DFT results

When SrAg2O2 (space group I4_1/amd, tetragonal) is calculated with DFT (r2SCAN), the E_form is -1.28 eV atom⁻¹. When ordered Bi2S0.5Se0.5Te2 (space group Pm, monoclinic) is calculated with r2SCAN+D3(BJ), the E_form is -0.31 eV atom⁻¹. When YSc2In3Se6 (space group C2/m, monoclinic) is calculated with MS2 (remark: doubtful: it includes the strain energy of another functional's geometry), the E_form is -1.26 eV atom⁻¹. We ran hybrid DFT (HSE06) on ordered K0.5Na0.5CuSe (space group P-3m1, trigonal) (remark: doubtful: it includes the strain energy of another functional's geometry) and found that its E_form is -0.81 eV atom⁻¹. When HfZrTiS2Se4 (space group Cm, monoclinic) is calculated with DFT (LDA) (remark: doubtful: it includes the strain energy of another functional's geometry), the E_form is -1.36 eV atom⁻¹. We ran DFT (r2SCAN) on HfSn2GeO8 (space group C2/m, monoclinic) and found that its E_form is -2.34 eV atom⁻¹. When ordered GaP0.4As0.4Sb0.2 (space group I-4m2, tetragonal) is calculated with DFT (r2SCAN), the E_form is -0.40 eV atom⁻¹. We ran BLYP on VIr3 (space group P63/mmc) (remark: doubtful: it includes the strain energy of another functional's geometry) and found that its E_form is -0.45 eV atom⁻¹. When ordered Al0.4Ga0.6Sb0.4As0.6 (space group Cm, monoclinic) is calculated with DFT (r2SCAN), the E_form is -0.40 eV atom⁻¹. We ran hybrid DFT (HSE06) on TaTi3Mo4 (space group Pmm2, orthorhombic) and found that its E_form is 0.06 eV atom⁻¹. We ran r2SCAN+D3(BJ)-ATM on Sb4S5 (space group P2_1, monoclinic) and found that its E_form is -0.25 eV atom⁻¹. When Hf3NbCN3 (space group P4/mmm, tetragonal) is calculated with r2SCAN+D3(BJ)-ATM+SOC, the E_form is -1.62 eV atom⁻¹. We ran DFT (PBEsol) on ordered Ga0.5Al0.5P0.5Sb0.5 (space group Pmc2_1, orthorhombic) and found that its E_form is -0.25 eV atom⁻¹. When Ta4AsP7 (space group P1) is calculated with MACE-MPA-0 (machine-learned potential), the E_form is -0.59 eV atom⁻¹. We ran DFT (PBEsol) on Cs2AgF5 (space group P4/mmm, tetragonal) (remark: doubtful: it relaxed to a cell whose proportions differ from the given one's by over 8%) and found that its E_form is -1.99 eV atom⁻¹. We ran DFT (LDA) on Zr2CO (space group R-3m, rhombohedral) and found that its E_form is -2.05 eV atom⁻¹. When LaAg2 (space group I4/mmm, tetragonal) is calculated with hybrid DFT (HSE06), the E_form is -0.26 eV atom⁻¹. We ran SCAN+rVV10 on ThTl2F6 (space group P-62m, hexagonal) and found that its E_form is -3.36 eV atom⁻¹. We ran hybrid DFT (HSE06) on ordered K0.5Li0.5AlSi (space group P4mm, tetragonal) (remark: doubtful: it includes the strain energy of another functional's geometry) and found that its E_form is -0.11 eV atom⁻¹. We ran WC on SrP (space group P-6m2, hexagonal) (remark: doubtful: it includes the strain energy of another functional's geometry) and found that its E_form is -1.04 eV atom⁻¹. When TiPdNiGa (space group F-43m) is calculated with r2SCAN+rVV10, the E_form is -0.58 eV atom⁻¹. We ran r2SCAN+D3(BJ) on AlB3N4 (space group P-4m2, tetragonal) and found that its E_form is -1.20 eV atom⁻¹. When RhCuAl2 (space group P4/mmm) is calculated with DFT (PBEsol), the E_form is -0.65 eV atom⁻¹. We ran DFT (r2SCAN) on FeZnSn2O6 (space group R3, rhombohedral) and found that its E_form is -1.62 eV atom⁻¹.